Bi2O2Se(1 0 0) surface [#15] (slab thickness = 8.3 Å) was studied in PBEsol, where its surface energy γ equals 0.23 J/m². Within r2SCAN, Cd4HgSTe4(11-20) surface [#160] (slab thickness = 6.8 Å) is found to have a surface energy γ of 0.26 J/m².